DFT results

MoP [P-6m2], dissolved Li, rich limits set by the pure elements or spontaneous vacancies, ignoring other compounds by optB86b-vdW on r2SCAN geometries (remark: the same calculation in r2SCAN missed its lab check; this route is in doubt) -> Q (V_Mo mechanism, equilibrium, Mo-rich, from the most stable site) 6.02 eV, equilibrium activation energy Q for diffusion via Mo vacancies in the P-rich limit, measured from its lowest-energy site 4.64 eV